First-principles data

Q: What does r2SCAN give for a Si dangling bond (backed by three C) with added OH near the interface of SiO2 on the polar faces of 4H-SiC (model 2) (0.8 Å into the 4H-SiC from interface 1, the Si face, (0001), of 4H-SiC against SiO2) (remark: one site in one model; the site was built around H, so may be tight; a lower structure may be missing; its depth differs with its charge; not checked against measurements)?
A: The passivation reaction energy (negative if exothermic) exchanging atoms with O2 molecules and H2 molecules (Fermi level at mid-gap of 4H-SiC) is -4.43 eV and the passivation reaction energy (negative if exothermic) from H2O, releasing 1/2 H2 (Fermi level at mid-gap of 4H-SiC) is -1.94 eV.

Q: What does HSE06 give for a Ge dangling bond (backed by two Si and one Ge) with added OH near the interface of SiO2 on relaxed Si0.5Ge0.5(001) (located in Si0.5Ge0.5, interface 2 at a distance of 0.5 Å) (remark: one site in one model; the site was built around H, so may be tight; a lower structure may be missing; not checked against measurements)?
A: The passivation reaction energy (negative if exothermic) exchanging atoms with O2 molecules and H2 molecules (Fermi level at mid-gap of Si0.5Ge0.5) is -3.01 eV and the passivation reaction energy (negative if exothermic) from H2O, releasing 1/2 H2 (Fermi level at mid-gap of Si0.5Ge0.5) is -0.39 eV.